DFT results

Task: estimate the DFT-PBEsol result for InGa5P5Sb (P3m1) (+1.2% biaxial strain in the (0001) plane).
Answer: calculated Eg 0.0 eV

Q: What does MN15 give for ordered In₀.₅Al₀.₅N (P3m1) (at 6 GPa)?
A: The calculated Eg is 3.9 eV.
Measurements on In0.5Al0.5N (alloy, wurtzite, P63mc) find an optical gap of 2.56 eV (film, sputtered on sapphire, degenerate n-type 10^20-10^21 cm-3, Burstein-Moss shifted).

Task: estimate the DFT-HSE06 result for GaAl₇N₄P₄ (R3m).
Answer: calculated Eg 0.3 eV

Q: What does AM05 give for Nb₄Mo (I4/m) (under biaxial strain of +1% in the (001) plane)?
A: The calculated Eg is 0.0 eV.